Computed values

α-cristobalite SiO2(101) with a single-silanol density of 4.9 nm⁻², band of the antisymmetric Hf-Cl stretch of Cl bonded to Hf (one mode per cell) at the reacting site after the step Mg-O-H* + HfCl4 → Mg-O-HfCl3* + HCl (earlier: MgCp2 binds at O-H and loses Cp as CpH, then H2O replaces the grafted group's Cp with OH, releasing CpH), simulation cell of 1.6 nm² / rev-vdW-DF2 (remark: such values missed their lab check in r2SCAN+rVV10; the product may have lower forms; less sure, as it couples to atoms that were held) / ω_harm: 375 cm^-1